HgCu2GeTe2S2(111) (space group No. 42) (half a plane of Hg termination above S and, on the other side, half a plane of Hg termination above Te) was studied in r2SCAN meta-GGA, where its surface energy averaged over both terminations equals 0.29 J/m^2 and its average of the principal surface stresses (mean of both faces, tension positive) equals -0.1 N/m.

In2Mn3Sb3O14(110) (space group No. 12) (half a plane of O termination above O and, on the other side, half a plane of O termination above 2 O) was studied in r2SCAN+U, where its surface energy averaged over both terminations equals 1.31 J/m^2, its E_CBM − E_SS (lowest unoccupied surface state) equals 0.46 eV and its average of the principal surface stresses (mean of both faces, tension positive) equals 3.1 N/m.

Zn4CdTe4Se(010) (space group No. 44) (Te termination above Zn and Zn and, on the other side, Te termination above Zn and CdSe) was studied in r2SCAN+rVV10, where its surface energy averaged over both terminations equals 0.42 J/m^2 and its average of the principal surface stresses (mean of both faces, tension positive) equals 0.5 N/m.

Within r2SCAN meta-GGA, Co2ErB2(001) (space group No. 139) (B termination above 2 Co and, on the other side, Er termination above B) is found to have a surface energy averaged over both terminations of 2.11 J/m^2 and an average of the principal surface stresses (mean of both faces, tension positive) of -0.2 N/m.

3R-NbS2(0001) (S termination above Nb) was studied in r2SCAN+rVV10, where its surface energy averaged over both terminations equals 0.19 J/m^2, its work of cleavage equals 23.5 meV Å⁻² and its average of the principal surface stresses (mean of both faces, tension positive) equals 0.0 N/m.

The (11-21) surface of LaPtIn (space group P-62m) (ending in half a plane of PtIn over 2 Pt and, on the other side, ending in half a plane of PtIn over La) was studied in r2SCAN meta-GGA, where its surface energy averaged over both terminations equals 1.06 J/m^2 and its average of the principal surface stresses (mean of both faces, tension positive) equals 1.0 N/m.

Within r2SCAN+rVV10, MgSb4Se7(0001) (space group No. 164) (Se termination above Sb and Se) is found to have a surface energy averaged over both terminations of 0.15 J/m^2, a work of cleavage of 19.2 meV Å⁻² and an average of the principal surface stresses (mean of both faces, tension positive) of 0.2 N/m.

Within r2SCAN meta-GGA, the (001) surface of TaW (space group Cmmm) (ending in W over Ta and, on the other side, ending in Ta over W) is found to have a surface energy averaged over both terminations of 3.10 J/m^2 and an average of the principal surface stresses (mean of both faces, tension positive) of 4.6 N/m.

Within r2SCAN+rVV10, Si2TeSe3(20-1) (space group No. 8) (Se termination above Te and, on the other side, Se termination above Se and 2 Si) is found to have a surface energy averaged over both terminations of 0.12 J/m^2 and an average of the principal surface stresses (mean of both faces, tension positive) of -0.1 N/m.

Cd4TeSe2S(001) (space group No. 121) (half a plane of Cd termination above 2 Se and, on the other side, half a plane of Cd termination above TeS) was studied in r2SCAN+rVV10, where its surface energy averaged over both terminations equals 0.56 J/m^2 and its average of the principal surface stresses (mean of both faces, tension positive) equals 0.1 N/m.

Within r2SCAN meta-GGA, Mg23Sr6(111) (space group No. 225) (2 Mg (out of 3 Mg) termination above Mg and, on the other side, Mg (out of 3 Mg) termination above Mg) is found to have a surface energy averaged over both terminations of 0.70 J/m^2 and an average of the principal surface stresses (mean of both faces, tension positive) of 0.4 N/m.

Within r2SCAN meta-GGA, IrNdSi(111) (space group No. 198) (Nd termination above Si and, on the other side, Ir termination above 3 Si) is found to have a surface energy averaged over both terminations of 1.69 J/m^2 and an average of the principal surface stresses (mean of both faces, tension positive) of 1.2 N/m.

Within r2SCAN meta-GGA, WCrN2(011) (space group No. 38) (2 N termination above W and, on the other side, Cr termination above W) is found to have a surface energy averaged over both terminations of 2.93 J/m^2 and an average of the principal surface stresses (mean of both faces, tension positive) of 7.4 N/m.

InLa3O3(001) (space group No. 12) (La termination above O and, on the other side, O termination above La) was studied in r2SCAN meta-GGA, where its surface energy averaged over both terminations equals 0.92 J/m^2 and its average of the principal surface stresses (mean of both faces, tension positive) equals -0.3 N/m.

Cr2MnSe4(110) (space group No. 12) (Se termination above Cr) was studied in r2SCAN meta-GGA, where its surface energy averaged over both terminations equals 0.76 J/m^2, its occupied surface-state level above the bulk VBM equals 0.18 eV, its E_CBM − E_SS (lowest unoccupied surface state) equals 0.18 eV and its average of the principal surface stresses (mean of both faces, tension positive) equals 0.4 N/m.

TiAg2O3(110) (space group No. 15) (Ag termination above O and, on the other side, Ag termination above O and TiO) was studied in r2SCAN meta-GGA, where its surface energy averaged over both terminations equals 0.73 J/m^2, its occupied surface-state level above the bulk VBM equals 0.34 eV and its average of the principal surface stresses (mean of both faces, tension positive) equals -0.2 N/m.